AuAl2 (space group #225), vacancy-mediated migration of Nb, on Al's site, paired with a vacancy of Al | optB86b-vdW on r2SCAN geometries (remark: the same calculation in r2SCAN missed its lab check) | activation energy of diffusion at a fixed vacancy concentration 0.90 eV
CoSi2 (space group #225), vacancy-mediated migration of Ni, starting from Ni on Si's site and a vacancy of Si, whose lowest pair has Ni moved to Co's site | r2SCAN meta-GGA (remark: this method missed its lab check; an upper bound; a lower path may be missing) | activation energy of diffusion at a fixed vacancy concentration 1.06 eV
IrAl (space group #221), vacancy-mediated migration of Fe, on Ir's site, paired with a vacancy of Ir | optB86b-vdW on r2SCAN geometries (remark: the same calculation in r2SCAN missed its lab check; may not be converged with the cell's size; an upper bound) | activation energy of diffusion at a fixed vacancy concentration 4.50 eV
Pd2Si (space group P-62m), Al migration by the vacancy mechanism, on Pd's site, paired with a vacancy of Pd | optB86b-vdW on r2SCAN geometries (remark: the same calculation in r2SCAN missed its lab check) | activation energy of diffusion at a fixed vacancy concentration 1.00 eV